{"compound": "monolayer MoS2, after replacing 8.6 S per nm² by Cl", "system": "1.40 nm² cell", "method": "r2SCAN+rVV10", "remark": "a rebuilt layer, which a real surface needn't reach; from a provisional projection", "mean ICOHP of the intact back bonds to S before the modification (surface Mo bonded to 2 Cl of the added atoms) [eV]": -3.46, "mean ICOHP of the intact back bonds to S after the modification (surface Mo bonded to 2 Cl of the added atoms) [eV]": -3.45}